DFT results

| Compound | Symmetry | Case | Method | Remark | Result |
|---|---|---|---|---|---|
| T-Al18Mn2Mg3(110) | - | terminated by half a plane of MgMn over 2 Al | DFT (r2SCAN) | - | moment within spheres of topmost atoms (Mn) 3.59 μB |
| CaAl2O7B2 | #167 | aluminum-on-calcium antisite (Al(Ca)), in the growth regime where the defect forms most readily | r2SCAN with HSE06 band edges | - | formation energy with Fermi level in mid gap 2.32 eV |
| La2SiO4Se | Pbcm | (100) surface, ending in Se over La | DFT (r2SCAN) | - | outer atoms move out from slab middle (Se) -0.41 Å |
| gallium nitride | - | nitrogen–arsenic complex (N(i)–As(N)) | DFT (r2SCAN) | As_N–N_i(+3) has rearranged away from the named sites | binding energy (positive if they attract) (As_N(+1) + N_i(+2) → As_N–N_i(+3)) 1.22 eV |